Crystal & Space group & System & Method & Remark & Isotropic ⁶⁷Zn hyperfine coupling a [MHz] & Axial ⁶⁷Zn hyperfine coupling b (A∥ = a + 2b) [MHz] \\
\hline
HfSiO4 & I41/amd & Zn on Hf's site, charge -1, spin 1/2, about Cs symmetry, nucleus: Zn with 6 O at 2.06 to 2.26 Å, part of the defect, 2.7 Å from the atom with the most spin & HSE06 & this charge is never the stable one; the isotropic part lacks core polarization & -5.72 & 0.64 \\
InGaZnO$_{4}$ & P2/m & (Li$_\text{Zn}$–Al$_\text{Zn}$) defect complex, Ga and Zn ordered in rows, charge +1, spin 1/2, about C1 symmetry, nucleus: Zn with 4 O at 1.96 to 2.04 Å, 2.04 Å from the atom with the most spin & PBEsol on HSE06 geometries & the isotropic part lacks core polarization & -13.6 & -1.60 \\